First-principles data

compound; symmetry; case; theory; result
MgZn6S3Te4; Cm; iodine substitutional on tellurium (I_Te) (site 3 of 4), 1 out of 12; MACE-MPA-0 (machine-learned potential); substitution energy E_sub 0.0 eV
Ti3C; Immm; -; HSE; "N(E) within ~0.2 eV of EF 0.613 states/eV per atom; average band velocity magnitude at EF 3.505 10⁵ m/s"